According to r2SCAN meta-GGA, tetragonal ScTiAg4 in P4/mmm, No. 123 has a bulk resistivity times mean free path along the axis where the product is largest of 56.2 ×10⁻¹⁶ Ω m².

At the r2SCAN+rVV10 level, monoclinic La4Sb2AsS in P2/m, No. 10 shows an unscreened intraband plasma energy of 3.12 eV, a lowest plasmon energy of 0.90 eV, an optical transparency window width ΔE above the plasmon of 0.19 eV, a solar-weighted absorptance of an optically thick sample of 65 %, a visible transmittance T_vis at a film thickness of 10 nm of 47 % and a spectral width of the hyperbolic regime of 0.00 eV.